{"formula": "low-density non-crystalline InGaZnO4 (mass density 5.53 g/cm³)", "case": "Ga atom (bonded to 4 O; 3.67 Å from the defect) at interstitial H (charge +1; as a hydroxyl; nearest metals Zn at 2.4 Å, In at 2.6 Å, In at 2.7 Å, Ga at 2.9 Å and In at 3.4 Å)", "xc": "LAK on r²SCAN geometries", "remark": "such values missed their lab check; a learned potential made the glass; includes a lasting rearrangement of the glass", "quadrupole coupling C_Q of ⁷¹Ga [MHz]": 10.5}